DFT results

## palladium monosilicide (Pnma), stoichiometric composition
r2SCAN + transition-state theory with r2SCAN vibrations results
remark: this method missed its lab check on diffusion in compounds; a lower path may exist
Arrhenius activation energy of the a-axis net-transport diffusion coefficient (not the tracer one) of Pd at 300 °C: 2.41 eV
log10 D_Pd (cm²/s) at 100 °C, ∥ a, net transport, not tracer: -34.5
log10 D_Pd (cm²/s) at 300 °C, ∥ a, net transport, not tracer: -23.1
log10 D_Pd (cm²/s) at 400 °C, ∥ a, net transport, not tracer: -19.9
pre-exponential factor of the net-transport (not tracer) diffusion coefficient of Pd along a: 0.01 cm²/s
activation volume for net-transport (non-tracer) diffusion of Pd along the a axis: 1.04 atomic volumes

## Pd2Al3 (P-3m1), stoichiometric composition
r2SCAN + transition-state theory with r2SCAN vibrations results
remark: this method missed its lab check on diffusion in compounds; a lower path may exist
E_a of Pd net-transport diffusivity (not tracer) at 300 °C, ∥ c: 3.51 eV
log10 D_Pd (cm²/s) at 100 °C, ∥ c, net transport, not tracer: -47.3
log10 D_Pd (cm²/s) at 300 °C, ∥ c, net transport, not tracer: -30.7
log10 D_Pd (cm²/s) at 400 °C, ∥ c, net transport, not tracer: -26.2
frequency factor D_0 for net transport of palladium along c, as distinct from tracer diffusion: 1 cm²/s
activation volume of the non-tracer, net-transport diffusivity of Pd in the [001] direction: 0.95 atomic volumes